Simulation summary

We ran rev-vdW-DF2 on the surface step CH₂CHCH₂* + O* → CH₂CHCH* + OH* on the (111) face of nickel and found that its C-H distance in the transition state (breaking bond) is 1.44 Å, its H-O distance in the transition state (forming bond) is 1.28 Å, its magnitude of the transition state's imaginary frequency (rigid slab) is 1570 cm-1, its net Bader charge on the adsorbate in the transition state is -1.16 e and its zero-point correction to the forward barrier is -0.14 eV. When interstitial C next to interstitial F in diamond cubic Si [Fd-3m] (charge 0, spin 1/2, about Cs symmetry, nucleus: Si with 1 F at 1.66 Å, 1 C at 1.79 Å and 2 Si at 2.31 Å, 1.79 Å from the atom with the most spin) is calculated with r2SCAN on HSE06 geometries (remark: sensitive to the k-mesh; the isotropic part lacks core polarization), the isotropic ²⁹Si hyperfine coupling a is 34.0 MHz and the axial ²⁹Si hyperfine coupling b (A∥ = a + 2b) is -0.57 MHz. We ran ωB97M-V//r2SCAN+rVV10 on the reaction C3H9OSi* + H2O → C3H10OSi + OH* at a full inhibitor layer of hexamethyldisilazane (bound by SiMe3(NHSiMe3) + H* → SiC3H9* + SiC3H11N; 2.5 per nm²) on amorphous HfO2 with 6.7 OH per nm² (1.19 nm² cell) (remark: r2SCAN+rVV10 missed its lab check on layers' densities and losses; one patch of a glass that a learned potential made) and found that its activation barrier (from the adsorbed state) is 1.17 eV, its transition-state energy (relative to the separated reactants) is 0.15 eV, its reaction energy (from the separated reactants to the adsorbed products) is -0.10 eV, its reaction energy (from the separated reactants to the separated products) is 0.55 eV and its desorption energy of the gaseous product is 0.66 eV. We ran PBEsol ΔSCF on r2SCAN+rVV10 geometries on a surface Ni atom (bonded to 6 Si, and to Ti of the adsorbate; 1.2 Å below the adsorbate-free surface's top heavy atom; one of 2 alike) beside reacted TiCl4 (split into Cl3Ti (on Ni and Si) and Cl (on Si)) on bare, unpassivated NiSi(010) (space group No. 62, Pnma setting, b shortest) (surface concentration Γ = 0.89 nm⁻²) (remark: its lab check passed, but had no case like this; the thin slab distorts; the surface is metastable, as it has a lower form; its calibration, in a metal, may not carry over; other products may be lower) and found that its core-level Ni 2p3/2 binding energy (from the Fermi level, calibrated to one measured line) is 853.18 eV.